| compound | symmetry | case | theory | quadrupole coupling eQVzz/h of ¹¹⁵In [MHz] | field-gradient asymmetry η | net spin on the atom (in its Voronoi cell) [electrons] | net s spin on the atom (in its PAW sphere) [electrons] | net p spin on the atom (in its PAW sphere) [electrons] | net d spin on the atom (in its PAW sphere) [electrons] |
|---|---|---|---|---|---|---|---|---|---|
| bixbyite indium oxide | Ia-3 | Mo_In-Si_In pair, charge +2, spin 1, on the In site with 6 O at a mean 2.19 Å and the In site with 6 O at a mean 2.19 Å, about C1 symmetry, nucleus: In with 6 O at 2.15 to 2.37 Å, 3.3 Å from the atom with the most spin | DFT-HSE06 | 206 | 0.72 | 0.012 | 0.011 | 0.003 | 0.001 |